Simulation summary

DFT (PBEsol) gives a (100) slab of orthorhombic PtSi2Ti (Pmn21) (thickness t = 5.3 Å) an electron work function of 4.51 eV. DFT (PBE) predicts that a (001) slab of orthorhombic HfN3Ti2 (Immm) (thickness t = 9.2 Å) has an electron work function of 3.24 eV.